DFT results

| compound | space group | functional | density ρ [g cm⁻³] |
|---|---|---|---|
| CaRuZnH6 | F-43m | DFT (PBEsol) | 4.62 |